DFT results

| crystal | space group | system | theory | result |
|---|---|---|---|---|
| Pt₃Cu₄ (11-20) | R3m | 6.7 Å film | vdW-DF | mean density of states in a window of roughly ±0.2 eV centred on EF 0.749 states/eV per atom |
| 3R-Lu₂CCl₂ | - | 2D sheet, 1 layer | TM | ionization energy 5.69 eV |
| stannite Cu₂CdGeTe₄ | - | Se_{Cd}, 1 in 4 | B1WC | computed width of the largest electronic gap close to EF 0.864 eV; computed HOMO-LUMO gap 0.864 eV |
| Cd₈TeSe₄S₃ | Cm | - | Stillinger-Weber (force field) | shear sound speed (polycrystalline) 2.437 km/s; elastic-constant Debye temperature TD 267.6 K |